## a-SiO₂ (4.1 OH/nm²), reaction [CH3O3S]* + Ru(tmm)(CO)3 → [CH3O3S]Ru(tmm)(CO)2* + CO (Ru(tmm)(CO)3 = tricarbonyl(trimethylenemethane)ruthenium) at a full inhibitor layer of methanesulfonic acid (bound by MeSO3H + OH* → CH3SO3* + H2O; 3.4 per nm²), less one molecule per cell,, 1.45 nm² slab cell, gas phase at 10 Pa
transition-state theory on optB88-vdW//r²SCAN+rVV10 results
remark: not checked against measurements; an unconfirmed saddle; one patch of a glass that a learned potential made; the slab has a lower form; with estimated vibrations
log10[k(250 °C)/s⁻¹] for the adsorbed precursor state reacting: -6.8

## amorphous Si₃N₄ film surface with NH₂ and NH site densities of 4.3 and 4.3 nm⁻², respectively, reaction Mo(CO)6 → Mo(CO)5* + CO at a full inhibitor layer of CF3COOH (bound by CF3COOH + NH2* → C2O2F3* + NH3; 3.4 per nm²), 1.16 nm² slab cell, gas phase at 10 Pa
transition-state theory on ωB97M-V//r²SCAN+rVV10 results
remark: not checked against measurements; from a constrained structure, not a true saddle; its edge-sharing tetrahedra may be unusually reactive; one patch of a glass that a learned potential made; the slab has a lower form; with estimated vibrations
log10[k(250 °C)/s⁻¹] for the adsorbed precursor state reacting: -4.5

## amorphous HfO2 with 6.7 OH per nm², reaction APTES → C9H22NO3Si* + H* (by N-H scission; APTES = (3-aminopropyl)triethoxysilane), 1.19 nm² cell, gas at 10 Pa
transition-state theory on rev-vdW-DF2//r²SCAN+rVV10 results
remark: this method missed its lab check on sticking probabilities; a higher saddle may lie on the way; an unconfirmed saddle; one patch of a glass that a learned potential made; with estimated vibrations
log10[k(250 °C)/s⁻¹] for the adsorbed precursor state reacting: -0.6

## amorphous Al2O3 with 7.2 OH per nm², reaction O-H* + Ru(tmm)(CO)3 → O-Ru(CO)3(tmm·H)* (Ru(tmm)(CO)3 = tricarbonyl(trimethylenemethane)ruthenium) at a full inhibitor layer of acetylacetone (enol) (bound by Hacac + OH* → C5H7O2* + H2O; 3.6 per nm²), 1.11 nm² cell, gas at 10 Pa
transition-state theory on rev-vdW-DF2//r²SCAN+rVV10 results
remark: not checked against measurements; a higher saddle may lie on the way; a surface atom is drawn up, over an unknown barrier; an unconfirmed saddle; one patch of a glass that a learned potential made; the slab has a lower form; with estimated vibrations
log10[k(250 °C)/s⁻¹] for the adsorbed precursor state reacting: -11.8

## Ru(0001) (clean surface), reaction [C2H5O]* + Hf(NEtMe)4 → NEtMe* + [C2H5O]Hf(NEtMe)3 (Hf(NEtMe)4 = tetrakis(ethylmethylamido)hafnium) at a full inhibitor layer of ethanol (bound by EtOH → C2H5O* + ½ H2; 5.7 per nm²), less one molecule per cell,, 1.57 nm² slab cell, gas phase at 10 Pa
transition-state theory on optB88-vdW//r²SCAN+rVV10 results
remark: not checked against measurements; an unconfirmed saddle; the top may be a constrained point on the way into the layer; with estimated vibrations
log10[k(250 °C)/s⁻¹] for the adsorbed precursor state reacting: -4.8

## W(110) (clean surface), reaction HfCp(NMe2)3 → Hf(C5H5)(NMe2)2* + NMe2* (HfCp(NMe2)3 = (cyclopentadienyl)tris(dimethylamido)hafnium) at a full inhibitor layer of pyridine (bound by pyridine → C5H4N* + ½ H2; 4.7 per nm²), less one molecule per cell,, 1.48 nm² slab cell, gas phase at 10 Pa
transition-state theory on rev-vdW-DF2//r²SCAN+rVV10 results
remark: not checked against measurements; a structure isn't fully relaxed; from a constrained structure, not a true saddle; the inhibitors move aside, over an unknown barrier; with estimated vibrations
log10[k(250 °C)/s⁻¹] for the adsorbed precursor state reacting: -23.0